First-principles data

Within HSE06, interstitial Mo in wurtzite GaN in P63mc (charge +1, spin 1/2, about C3v symmetry) is found to have a net spin on all the Ga atoms of 0.05 electrons, a net spin on all the Mo atoms of 0.78 electrons and a net spin on all the N atoms of 0.18 electrons.